Simulation summary

Calculations on a (010) film of IrNiO4 (about 12 Å thick ({110} on the underlying tetragonal axes)) with r2SCAN meta-GGA yield a net magnetic moment of 0.20 μB/atom.

Calculations on the PdNiCu(110) surface (I4mm, no. 107) (film thickness 7.5 Å) with r2SCAN meta-GGA yield a net magnetic moment of 0.34 μB/atom.

Calculations on the Fe2Pt3Ni(110) surface (P4/mmm, no. 123) (film thickness 5.7 Å) with HSE06 hybrid DFT (remark: doubtful: the run may have ended in a false, metastable or unconverged electronic or spin state) yield a net magnetic moment of 1.51 μB/atom.

Calculations on RhCo (C2/m) with r2SCAN meta-GGA yield a net magnetic moment of 1.43 μB/atom.

Calculations on the Cs4RhO4(100) surface (I4/m, no. 87) (film thickness 8.6 Å) with GGA-PBEsol (remark: not the ground state) yield a net magnetic moment of 0.33 μB/atom.

With PBEsol+SOC, we obtain for the (001) surface of Fe6Co (I4/mmm) (9.8 Å film) a net magnetic moment of 2.51 μB/atom.

With PBEsol+SOC, we obtain for the HfFe4Ge6(001) surface (I-42m, no. 121) (film thickness 4.3 Å) a net magnetic moment of 0.87 μB/atom.

With HSE06 hybrid DFT, we obtain for a (101) film of ZrCo2Ni4 (~11 Å thick, indexed on the ordered crystal's axes, outermost Ni replaced by Pd) a net magnetic moment of 0.76 μB/atom.